Within LC-ωPBE-D3(BJ)/SMD//B3LYP-D4, the reaction of the OH⁻ anion with Ge(SiH₃)₂F–SiH₃ (model compound for SiGe) that cleaves the Ge–Si linkage in water (associative pathway, 3 additional explicit waters, etchant concentration 1 mol/L) (remark: this method missed its lab check; the change with temperature is unreliable; ωB97M-V's barriers for Ge and SiGe are far above those from measured etch rates) is found to have a log10 of the Eyring rate per bond in s⁻¹ (80 °C, 1 mol/L of etchant) of -5.4. Within rev-vdW-DF2, an ordered monolayer of the amine C10H6F17N (R-NH2 → RNH2*, R = 1H,1H,2H,2H-perfluorodecyl) on unpassivated (10-10) face of wurtzite ZnO (packing density 2.39 molecules/nm², 2 per supercell) (remark: not checked against measurements) is found to have a reaction energy per molecule (from the uncoated surface and the gas, negative if favourable) of -2.19 eV and a reaction energy per area (from the uncoated surface and the gas, negative if favourable) of -5.2 eV/nm². A Nb dopant on a Sn site complexed with a Zn dopant on a Sn site in rutile SnO₂ in P4₂/mnm, #136 (charge 0, spin 1/2, about Cs symmetry, nucleus: Nb with 6 O at 1.84 to 2.10 Å, part of the defect, 4.91 Å from the atom with the most spin) was studied in r²SCAN on HSE06 geometries, where its net spin on the atom (in its Voronoi cell) equals 0.000 electrons. Within r²SCAN ΔSCF on r²SCAN+rVV10 geometries, a C atom (bonded to H and 2 C, and to Pd of the surface) of intact adsorbed Ru(EtCp)2 on pristine palladium (111) substrate (at a coverage of 0.95/nm²) (remark: its lab check passed, but had no case like this; partly dissociated, with a bond stretched by over 18%) is found to have a core-level C 1s binding energy (from the Fermi level, calibrated to one measured line) of 283.84 eV.